Calculated properties

| crystal | space group | system | method | result |
|---|---|---|---|---|
| elpasolite Cs2NaScF6 | Fm-3m | - | r²SCAN+rVV10 | enthalpy of formation -3.6 eV per atom |
| LiBiSe2 | R-3m | - | r²SCAN+rVV10 | static k value 93 |
| AcSn4 | Cmmm | - | r²SCAN, from the optical spectrum | Drude plasma frequency 5.36 eV |
| BiAsO3 | P21/c | - | HSE06+D3, of the electrons alone, at long wavelengths | refractive index anisotropy (Δn) 0.200; optical index n 2.131 |
| LiSbP2Se6 | Pc | - | r²SCANh | calculated band-gap energy 2.0 eV |
| Ca2GaGeN2 | P4mm | - | r²SCAN+rVV10, for the best-conducting or the mean polarisation | interband onset energy (interband ε₂ = 1, best-conducting or average polarisation) 0.49 eV; lowest plasmon energy for the electric field along the most conductive direction or averaged over directions 12.85 eV |
| Ge2ICl7 | Pm | - | rev-vdW-DF2 | enthalpy of formation -0.9 eV per atom |
| CaMgPb2 | Fm-3m | wavelength: 555, thickness: 10 | PBEsol | b* 9; chroma √(a*² + b*²) 15; flat-surface absorptance averaged over the solar spectrum 24 %; visible light transmittance of a film 10 nm thick 46 %; spectral bandwidth of optical hyperbolicity 0.00 eV; polarization-dependent reflectance difference (555 nm) 0 points |